low-density amorphous InGaZnO4 (5.53 g/cm³), Zn atom (neighbours O at 1.97, 1.99 and 2.02 Å; H at 1.63 Å; nearest metal Zn at 2.77 Å; 1.63 Å from the defect) at interstitial H (charge -1; as H on metal; nearest metals Zn at 1.6 Å, Zn at 1.7 Å, In at 2.3 Å, Ga at 3.3 Å and Zn at 3.5 Å) by r2SCAN meta-GGA (remark: such values missed their lab check; a learned potential made the glass; usually not the lowest form at this charge; the sign means little, as η is near 1) -> ⁶⁷Zn NQCC (C_Q) 11.1 MHz, electric field gradient asymmetry parameter 0.98